Simulation summary

cubic In2O3(110)/M-LiTa3O8(110) interface by r²SCAN+rVV10 with HSE06 band edges -> barrier height for holes going from the film to the substrate 0.05 eV, barrier height for electrons going from the substrate to the film -2.26 eV
tetragonal Sr4P2O(001)/B1 MgO(100) interface by r²SCAN+rVV10 -> work of separation per unit area 0.53 J m⁻², shortest interatomic distance across the interface 2.65 Å, interface dipole 0.15 eV
interface between Co(0001) and BaF2(110) by r²SCAN+rVV10 -> interfacial spacing d 2.42 Å
YPt3 in contact with Si(001) by r²SCAN with HSE06 band edges (remark: this method failed its lab check) -> φ_Bn 0.72 eV, φ_Bp 0.39 eV
tetragonal BaSrTi2O6(110) [perovskite (100)]/β-SiB3(110) interface by r²SCAN+rVV10 -> work of separation per unit area 2.44 J m⁻², shortest interatomic distance across the interface 1.44 Å, interface dipole -0.49 eV
Ir on GaN(000-1) by DFT-r2SCAN -> interfacial energy 1.42 J m⁻²
amorphous P0.6Ti0.4O2.3 on top of 4H-SiC by r²SCAN with hybrid band edges (remark: a learned potential made the glass) -> valence band discontinuity (barrier for holes from the semiconductor into the insulator) 2.124 eV
hexagonal Mg(0001)/rutile-type CoF2(101) interface by r²SCAN+rVV10 -> shortest interatomic distance across the interface 1.96 Å, interface dipole -0.52 eV
PdCu3 in contact with diamond(111) by r²SCAN with HSE06 band edges (remark: this method failed its lab check) -> φ_Bn 4.33 eV, φ_Bp 0.96 eV
KNbO3/Sr0.5Ca0.5SnO3 heterojunction, strained to BaGeO3 (001) by a dielectric-dependent hybrid with spin–orbit coupling (remark: this method failed a lab check: barrier for electrons) -> barrier height for electrons going from the first layer to the second layer 1.361 eV
Pt5Ga3 on InP(110) by r²SCAN with HSE06 band edges (remark: this method failed its lab check) -> φ_Bn 0.29 eV, φ_Bp 1.04 eV
V in contact with N-terminated diamond(001) by DFT-r2SCAN -> interfacial energy 0.26 J m⁻²
hexagonal Tm(0001)/rhombohedral B6P(0001) interface by r²SCAN+rVV10 -> shortest interatomic distance across the interface 2.39 Å, interface dipole -1.32 eV
tetragonal PtS(112)/monoclinic AlNbO4(110) interface by r²SCAN+rVV10 -> work of separation per unit area 0.84 J m⁻², shortest interatomic distance across the interface 2.09 Å, interface dipole 0.70 eV
cubic InSb(110)/tetragonal PbTiO3(100) interface by r²SCAN+rVV10 -> work of separation per unit area 0.42 J m⁻², shortest interatomic distance across the interface 2.13 Å, interface dipole 0.05 eV
crystalline Ti3AlN4 on top of amorphous ZrO2, with 2 O/nm² at the interface by r²SCAN with HSE06 band edges (remark: a learned potential made the glass; doubtful) -> φ_Bp 3.865 eV
Pbcn Mo2C(010) on P3221 SiO2(10-10) by r²SCAN+rVV10 with HSE06 band edges (remark: this method failed a lab check: a barrier's change between two metals on one substrate) -> φ_Bn 2.80 eV, φ_Bp 5.07 eV
PdTe2 on 6H-SiC(0001) by r²SCAN with HSE06 band edges (remark: this method failed its lab check) -> φ_Bn 0.90 eV, φ_Bp 2.00 eV
chalcopyrite MgGeAs2(001)/cubic CdS(100) interface by r²SCAN+rVV10 (remark: not checked against measurements) -> barrier height for holes going from the film to the substrate 0.84 eV, barrier height for electrons going from the substrate to the film 0.54 eV
cubic TiC(100)/monoclinic LuNbO4(110) interface by r²SCAN+rVV10 with HSE06 band edges (remark: this method failed a lab check: a barrier's change between two metals on one substrate) -> φ_Bn 2.04 eV, φ_Bp 3.16 eV
amorphous Y0.8Ta0.2O1.7 on top of SiGe3 by dielectric-dependent PBE0 (remark: a learned potential made the glass; this method failed its lab check) -> calculated insulator bandgap E_g 5.838 eV
hexagonal Sc2O2S(0001)/α-GaF3(0001) interface by r²SCAN+rVV10 with HSE06 band edges -> barrier height for holes going from the film to the substrate 5.55 eV, barrier height for electrons going from the substrate to the film 1.04 eV
rock-salt ThGe(100)/orthorhombic BaZnF4(010) interface by r²SCAN+rVV10 with HSE06 band edges (remark: this method failed a lab check: a barrier's change between two metals on one substrate) -> φ_Bn 0.69 eV, φ_Bp 6.48 eV
CaFe2O4-type SrY2O4(001)/wurtzite-stannite Cu2HgSiSe4(110) interface by r²SCAN+rVV10 with HSE06 band edges -> barrier height for holes going from the film to the substrate -1.60 eV, barrier height for electrons going from the substrate to the film 2.66 eV
PtTe2 on AlN(0001) by DFT-r2SCAN -> interfacial energy 1.96 J m⁻²
Ni5Ga3 in contact with GaAs(001) by r²SCAN with HSE06 band edges (remark: this method failed its lab check) -> φ_Bn 0.74 eV, φ_Bp 0.48 eV
CoGa3 in contact with Si(001) by r²SCAN with HSE06 band edges (remark: this method failed its lab check) -> φ_Bn 0.46 eV, φ_Bp 0.66 eV
Ti5Si3 in contact with CdSe(10-10) by DFT-r2SCAN -> interfacial energy 0.45 J m⁻²
FeRu on top of amorphous Al2O3 by r²SCAN with HSE06 band edges (remark: a learned potential made the glass; doubtful) -> φ_Bp 3.989 eV
Pm-3m LuMg(100) on R-3c Al2O3(11-23) by r²SCAN+rVV10 with HSE06 band edges (remark: this method failed a lab check: a barrier's change between two metals on one substrate) -> φ_Bn 3.24 eV, φ_Bp 4.96 eV
P4132 Ta3Al2C(100) on P42/mcm AgTaF6(001) by r²SCAN+rVV10 -> shortest interatomic distance across the interface 2.11 Å, interface dipole 0.19 eV
monoclinic La2Si2O7(011)/B2 TlCl(100) interface by r²SCAN+rVV10 -> work of separation per unit area 0.98 J m⁻², shortest interatomic distance across the interface 2.55 Å, interface dipole -0.98 eV